DFT results

According to r2SCAN+rVV10, the (1 0 0) facet of Ca2GeSe4 (Pnma) (atoms: as cut, against: water) has an ionization potential (semilocal DFT) of 4.00 eV, an E_vac − E_CBM (semilocal DFT) of 1.83 eV, an E_CBM − E(H⁺/H₂) at pH 7 (semilocal functional, vacuum energy scale) of 2.19 eV, a semilocal DFT driving force for water oxidation at pH 7 of -1.26 eV and a limiting overpotential available for splitting neutral water from non-hybrid DFT of -1.26 eV.

At the HSEsol level, NaBa4Lu3H6O6 (P21/c) shows an enthalpy of formation of -2.1 eV/atom.

At the r2SCAN+rVV10 level, KIr4GaAl2Ge (P4/nmm) shows a D_calc of 11.04 g/cm^3, a cohesive energy of the solid of 5.73 eV/atom and a density of states at the Fermi level of 0.238 per eV per atom.

According to r2SCAN, the (0 1 1) facet of Li3Ti3Nb5Co8Si8 (Amm2) (no spin) (remark: may be polar) has a specific surface energy of 2.5 J/m².